Ba3Mn3O7 (space group Cc) / r²SCAN / largest altermagnetic band splitting 0.15 eV / average AM spin splitting 0.032 eV / energy of the lowest non-altermagnetic order relative to the lowest altermagnetic order 14.4 meV per magnetic atom
CuMnO<sub>6</sub>Te (space group Pna2<sub>1</sub>) / r²SCAN+U / largest altermagnetic band splitting 0.12 eV / average AM spin splitting 0.014 eV / energy of the lowest non-altermagnetic order relative to the lowest altermagnetic order 1.2 meV per magnetic atom
ZnV4O9 (space group P4/n) / r²SCAN+U / largest altermagnetic band splitting 0.22 eV / average AM spin splitting 0.051 eV / energy of the lowest non-altermagnetic order relative to the lowest altermagnetic order 0.0 meV per magnetic atom
Co<sub>2</sub>O<sub>7</sub>V<sub>2</sub> (space group Fdd2) / r²SCAN+U / largest altermagnetic band splitting 0.29 eV / average AM spin splitting 0.042 eV / energy of the lowest non-altermagnetic order relative to the lowest altermagnetic order 0.2 meV per magnetic atom
AlGeO<sub>10</sub>Ru<sub>2</sub>Sr<sub>2</sub> (space group P2/c) / r²SCAN / largest altermagnetic band splitting 0.23 eV / average AM spin splitting 0.063 eV / energy of the lowest non-altermagnetic order relative to the lowest altermagnetic order 3.1 meV per magnetic atom
F<sub>12</sub>Fe<sub>3</sub>Mn (space group C2/c) / r²SCAN+U / largest altermagnetic band splitting 0.02 eV / average AM spin splitting 0.006 eV / energy of the lowest non-altermagnetic order relative to the lowest altermagnetic order 7.8 meV per magnetic atom
BiFeMnO<sub>12</sub>Sb<sub>2</sub>Sr<sub>3</sub> (space group Cc) / r²SCAN / largest altermagnetic band splitting 0.23 eV / average AM spin splitting 0.060 eV / energy of the lowest non-altermagnetic order relative to the lowest altermagnetic order 11.7 meV per magnetic atom
O<sub>5</sub>SiV<sub>2</sub> (space group Fddd) / r²SCAN+U / largest altermagnetic band splitting 0.17 eV / average AM spin splitting 0.049 eV / energy of the lowest non-altermagnetic order relative to the lowest altermagnetic order 0.8 meV per magnetic atom
Au<sub>2</sub>CrS<sub>4</sub>Sc (space group C2/c) / r²SCAN / largest altermagnetic band splitting 0.25 eV / average AM spin splitting 0.038 eV / energy of the lowest non-altermagnetic order relative to the lowest altermagnetic order 1.1 meV per magnetic atom
Ca<sub>4</sub>O<sub>6</sub>Ru (space group R-3c) / r²SCAN / largest altermagnetic band splitting 0.01 eV / average AM spin splitting 0.001 eV / energy of the lowest non-altermagnetic order relative to the lowest altermagnetic order 4.0 meV per magnetic atom
chalcocyanite (CuO<sub>4</sub>S) / r²SCAN+U / largest altermagnetic band splitting 0.15 eV / average AM spin splitting 0.023 eV / energy of the lowest non-altermagnetic order relative to the lowest altermagnetic order 1.7 meV per magnetic atom
AsFe<sub>2</sub>O<sub>5</sub> (space group C2/c) / r²SCAN+U / largest altermagnetic band splitting 0.41 eV / average AM spin splitting 0.089 eV
orthorhombic FeO<sub>3</sub>Y (space group Pnma) / r²SCAN / largest altermagnetic band splitting 0.10 eV / average AM spin splitting 0.019 eV / energy of the lowest non-altermagnetic order relative to the lowest altermagnetic order 35.7 meV per magnetic atom
CuHK<sub>2</sub>Mn<sub>2</sub>S<sub>4</sub> (space group Cm) / r²SCAN / largest altermagnetic band splitting 0.24 eV / average AM spin splitting 0.066 eV / energy of the lowest non-altermagnetic order relative to the lowest altermagnetic order 1.1 meV per magnetic atom
Be<sub>2</sub>Cu<sub>3</sub>O<sub>5</sub> (space group P4<sub>2</sub>/mmc) / r²SCAN+U / largest altermagnetic band splitting 1.15 eV / average AM spin splitting 0.429 eV / energy of the lowest non-altermagnetic order relative to the lowest altermagnetic order 0.1 meV per magnetic atom
Cu2As2O7 (space group Fdd2) / r²SCAN+U / largest altermagnetic band splitting 0.12 eV / average AM spin splitting 0.018 eV / energy of the lowest non-altermagnetic order relative to the lowest altermagnetic order 0.0 meV per magnetic atom